Computed values

HfPt5Si in P4/mmm | HSE06 | bandgap calculated with spin–orbit coupling (SOC) 0.00 eV
Ca10(PO4)6Te in P-3 | r2SCAN | formation energy from the elements -3.09 eV per atom
Ir3CuGa4 in I4/mmm | r2SCAN | L* (CIELAB colour) 78 | a* 4 | b* 6 | CIELAB chroma C* 7
BaSrTe2 in P4/mmm | r2SCAN+rVV10 shifted to the HSE06 gap | refractive index at 589 nm (E ⊥ c) 2.53 | refractive index along the c axis at 589 nm 2.52
Na2OsO5(O2) in P2_1 | r2SCAN | cohesive energy E_c including the spin-orbit interaction 4.08 eV per atom
Rb4LaNd3Se8 in R-3m | r2SCAN+rVV10 | n-type DOS effective mass 1.1 m_0 | N_c at 300 K 3e+19 cm^-3 | ΔE to next CB 0.00 eV | hole effective mass 0.83 m_0 | valence band DOS mass 1.6 m_0 | valence band effective density of states N_v at 300 K 5.1e+19 cm^-3
C9H12BNO4 in P2_1 | HSE06 | computed VBM–CBM gap 4.75 eV
TlTbSe2 in R-3m | r2SCAN+rVV10 | volume 28.6 Å³/atom